Simulation summary

With DFT-PBEsol, we obtain for PbZrO2Se [P4/mmm] an average electron effective mass of 0.12 m_e.
Calculations on RbPbI<sub>2</sub>Br [Pmmm, No. 47] (at 3 GPa) with DFT-PBEsol (remark: doubtful) yield an average electron effective mass of 0.21 m_e.
Calculations on KAu<sub>3</sub>S<sub>2</sub> [C2/m, No. 12] (+2.25% uniaxial strain along [001], other dimensions held) with DFT-PBE (remark: doubtful: it relaxed to a cell whose proportions differ from the given one's by over 8%) yield an average electron effective mass of 0.37 m_e.
Calculations on wurtzite cadmium sulfide [P6<sub>3</sub>mc, No. 186] with DFT (LDA) yield an average electron effective mass of 0.11 m_e. Experiment gives it an electron mass of 0.204 m_e (wurtzite, 300 K).
Calculations on Sc<sub>2</sub>InGaO<sub>6</sub> [R3, No. 146] (+1% biaxial strain in the (11-20) plane) with DFT-PBEsol yield an average electron effective mass of 0.46 m_e.
With DFT-PBEsol, we obtain for GaAl3N4 [Cm] an average electron effective mass of 0.27 m_e.
Calculations on YScB<sub>2</sub>N<sub>4</sub> [Cm, No. 8] with rSCAN (remark: doubtful) yield an average electron effective mass of 0.93 m_e.
Calculations on magnesium sulfide [P6<sub>3</sub>mc, No. 186] with DFT (LDA) yield an average electron effective mass of 0.25 m_e.
With DFT-PBEsol, we obtain for zirconium silicate [P-42<sub>1</sub>m, No. 113] (at 2.5 GPa) an average electron effective mass of 2.21 m_e.
With DFT-PBE, we obtain for γ-lithium arsenate (-1.5% biaxial strain in the (001) plane) (remark: doubtful: the differences between the cells may be largely numerical noise or rounding) an average electron effective mass of 0.63 m_e.
Calculations on BiSc<sub>3</sub>N<sub>4</sub> [C2/m, No. 12] (on the lattice of YSc3N4) with DFT-PBEsol yield an average electron effective mass of 0.52 m_e.
With DFT (LDA), we obtain for vacancy-ordered double perovskite cesium tellurium chloride (-2% biaxial strain in the (001) plane) an average electron effective mass of 0.60 m_e.
With r²SCAN+D3(BJ), we obtain for moschelite (mercurous iodide) (at 1 GPa) an average electron effective mass of 0.19 m_e.
Calculations on hexagonal lanthanum oxide [P-3m1, No. 164] with DFT-PBE (remark: doubtful) yield an average electron effective mass of 1.34 m_e.
Calculations on HfSiC<sub>2</sub> [P6<sub>3</sub>mc, No. 186] with RPBE yield an average electron effective mass of 0.50 m_e.
With DFT-PBE, we obtain for Cs<sub>2</sub>Zn<sub>2</sub>Cl<sub>3</sub>Br<sub>3</sub> [P-6m2, No. 187] an average electron effective mass of 0.37 m_e.
Calculations on cuprous aluminum tetrachloride [P2/m, No. 10] (+2.4% uniaxial strain along [100], other dimensions held) with PBE+D4 yield an average electron effective mass of 0.48 m_e.
Calculations on Ba<sub>2</sub>SrTi<sub>3</sub>O<sub>9</sub> [Cm, No. 8] with DFT-PBEsol yield an average electron effective mass of 0.72 m_e.
With DFT-r2SCAN, we obtain for triclinic CaGe<sub>2</sub>O<sub>5</sub> (+3% uniaxial strain along [010]) an average electron effective mass of 0.35 m_e.
With PBE+D3(BJ), we obtain for Sb2S3 [Pnma] an average electron effective mass of 0.52 m_e.
With DFT-PBEsol, we obtain for In<sub>2</sub>GeSiO<sub>7</sub> [Cm, No. 8] an average electron effective mass of 0.29 m_e.
Calculations on HfTi<sub>3</sub>O<sub>8</sub> [Immm, No. 71] with DFT-PBEsol (remark: doubtful) yield an average electron effective mass of 0.98 m_e.
Calculations on GaAl<sub>5</sub>Sb<sub>6</sub> [P3m1, No. 156] with DFT (LDA) yield an average electron effective mass of 0.08 m_e.
Calculations on CdMgSe<sub>2</sub> [P3m1, No. 156] with optB88-vdW yield an average electron effective mass of 0.13 m_e.
With DFT-PBEsol, we obtain for Na<sub>3</sub>BN<sub>2</sub> [P2<sub>1</sub>/c, No. 14] (-0.8% biaxial strain in the (100) plane) an average electron effective mass of 0.45 m_e.
With DFT (LDA), we obtain for C40 chromium disilicide (-2.4% uniaxial strain along [0001]) (remark: doubtful: the gap is so narrow that the bands may be inverted) an average electron effective mass of 0.81 m_e. As measured, unstrained CrSi2 (C40, P6222) has an electron mass of 7 m_e (density-of-states, approximate).
Calculations on MgZnTi<sub>2</sub>O<sub>6</sub> [Cm, No. 8] with DFT-PBEsol yield an average electron effective mass of 1.51 m_e.
With DFT-PBEsol, we obtain for Ruddlesden-Popper Sr2SnO4 [I4/mmm] (+1.6% biaxial strain in the (110) plane, other dimensions held) an average electron effective mass of 0.34 m_e.
With DFT-PBE, we obtain for TiSi<sub>4</sub>C<sub>5</sub> [R3m, No. 160] an average electron effective mass of 0.93 m_e.
With GFN1-xTB (tight binding), we obtain for beta-copper(I) tetraiodomercurate(II) (+1.2% uniaxial strain along [110]) an average electron effective mass of 0.24 m_e.
With DFT-PBEsol, we obtain for Mg<sub>3</sub>Cd<sub>2</sub>O<sub>5</sub> [Immm, No. 71] an average electron effective mass of 0.25 m_e.
Calculations on WMoS2Se2 [P-6m2] with optB86b-vdW yield an average electron effective mass of 0.63 m_e.